DFT results

With r2SCAN+U, we obtain for Li2VO(P2O7) (P21/c) a shear modulus of 39.2 GPa, a Young's modulus of 83.0 GPa, a Poisson ratio of 0.06, a density of 2.97 g/cm³, a hydrostatic bulk modulus of 25.8 GPa and a universal anisotropy index of 1.6.